- As4Lu3Zr (space group Cmmm, #65): PET-OMat-S (machine-learned potential) arithmetic mean of the Voigt and Reuss shear moduli 56.62 GPa, Hill Young's modulus E_H 140.1 GPa, Poisson's ratio (Voigt–Reuss–Hill average) 0.237, polycrystalline longitudinal sound velocity 4.388 km s⁻¹, polycrystalline shear wave velocity 2.577 km s⁻¹, elastic-constant Debye temperature T_D 302.2 K
- Ga3Sn2 (space group R-3m, #166): r2SCAN volume 22.5 A^3/atom
- AsMn3 (space group P6322, #182): PBEsol (remark: not the ground state) average DOS within approximately ±0.2 eV of the Fermi level 0.978 states/eV per atom, spin polarization ratio near the Fermi energy 28.39 %, largest local spin magnetic moment μ_spin 1.877 Bohr magnetons
- AlLaO6P2 (space group R-3m, #166): MACE-MPA-0 (machine-learned potential) (remark: without LO-TO splitting) top zone-centre optical mode 873 cm-1
- La2NaTe4Tl (space group P2/m, #10): r2SCAN hole conductivity effective mass (directional harmonic mean) 0.333 m_0
- BaIn2Sr (space group R3m, #160): MACE-MPA-0 (machine-learned potential) arithmetic mean of the Voigt and Reuss shear moduli 9.13 GPa, Hill Young's modulus E_H 22.56 GPa, c11 32.49 GPa, c12 15.15 GPa, c13 10.41 GPa, c33 11.97 GPa
- IrAlO4 (space group Pmmm), Pmmm order with 0% unlike pairs: HSEsol net magnetization 0.12 Bohr magnetons per atom
- tantalum(V) nitride (space group Cmcm, #63), under biaxial strain of +1% in the (100) plane, other dimensions fixed: PBEsol E_strained − E_unstrained 4.039 meV atom⁻¹, average of the two in-plane principal stresses (tension taken as positive) 5.246 GPa
- Cu3NO3Se (space group R3c, #161): MACE-MPA-0 (machine-learned potential) c11 51.00 GPa, c12 39.19 GPa, c13 38.79 GPa, c33 88.59 GPa, c44 -13.43 GPa
- C6Cl4O2 (space group P21/c, #14): rVV10 hole conductivity effective mass (directional harmonic mean) 2.212 m_0
- Y2Ag4In3 (space group P-3m1): r2SCAN volume 21.6 A^3/atom
- Cs3OsS4 (space group I4/mmm, #139): LAK average DOS within approximately ±0.2 eV of the Fermi level 0.578 states/eV per atom, spin polarization ratio near the Fermi energy 72.59 %, largest local spin magnetic moment μ_spin 1.148 Bohr magnetons